First-principles data

crystal  system  method  remark  elevation of F relative to its starting height at an elapsed time of 5.44 fs [Å]  elevation of F relative to its starting height at an elapsed time of 11.45 fs [Å]  elevation of F relative to its starting height at an elapsed time of 17.13 fs [Å]  elevation of F relative to its starting height at an elapsed time of 24.88 fs [Å]  elevation of F relative to its starting height at an elapsed time of 33.71 fs [Å]  elevation of F relative to its starting height at an elapsed time of 41.86 fs [Å]
initially unterminated α-Al2O3(0001) carrying O-to-2 F replacements at 2.9 per nm²  recoil ejection of F from the surface, kick along the outward normal to the F atom, which has 2 F-Al bonds to the surface and lies 0.32 Å below the highest atom, 1.37 nm² cell at 0 K, one trajectory after a recoil of 10.07 eV  r²SCAN molecular dynamics  the fragment may still share charge with the slab where its flight was stopped  0.54  1.07  1.51  2.05  2.57  3.01